DFT results

Within r2SCAN, the Na8Al6HSi6O26Br(011) surface [P1, #1] (remark: may be polar) is found to have an E_surf of 1.22 J/m^2. Within r2SCAN, VNi3 [P6_3/mmc, #194] is found to have a magnetization M of 0.00 Bohr magnetons per atom. Mg2Ti3Pd19Au4 [C2/m, #12] was studied in r2SCAN, where its magnetization M equals 0.00 Bohr magnetons per atom. Within r2SCAN, Pt2AgP [Cmcm, #63] is found to have a ΔH_f of -0.19 eV/atom.